DFT results

[constrained RPA (on r2SCAN's bands without spin)] CrTiO4 in I41md, bands: r2scan: repulsion U in the frontier d bands by constrained RPA = 2.4 eV, Hund's coupling J in the frontier d bands by constrained RPA = 0.39 eV, ratio U/W of the frontier d bands by constrained RPA = 1.76, ratio of the cost of moving an electron between two ions to its orbitals' spread by hopping = 1.04
[constrained RPA (on r2SCAN's bands without spin)] KCrF6 in R-3, bands: r2scan: repulsion U in the frontier d bands by constrained RPA = 5.8 eV, Hund's coupling J in the frontier d bands by constrained RPA = 0.44 eV, ratio U/W of the frontier d bands by constrained RPA = 23.34, ratio of the cost of moving an electron between two ions to its orbitals' spread by hopping = 19.14
[constrained RPA (on r2SCAN's bands without spin)] magnesium vanadium oxide (MgVO3) in Cmcm, #63, bands: r2scan: repulsion U in the frontier d bands by constrained RPA = 3.9 eV, ratio U/W of the frontier d bands by constrained RPA = 5.24, ratio of the cost of moving an electron between two ions to its orbitals' spread by hopping = 5.13